First-principles data

intermetallic PtCo3Al4 (P4/mmm) by PBEsol -> average volume per atom 12.0 Å3/atom
intermetallic MgPtGa (P-6m2) by revTPSS (remark: doubtful: the cell isn't fully relaxed) -> average volume per atom 16.1 Å3/atom